compound  symmetry  method  interband ε2 (0.5 eV)  interband ε2 (0.75 eV)  interband ε2 (1 eV)  interband ε2 (1.25 eV)  interband ε2 (1.5 eV)  interband ε2 (2 eV)
TiMo$_{3}$N$_{4}$  Pm-3m  DFT (r2SCAN)  97  47  59  53  42  17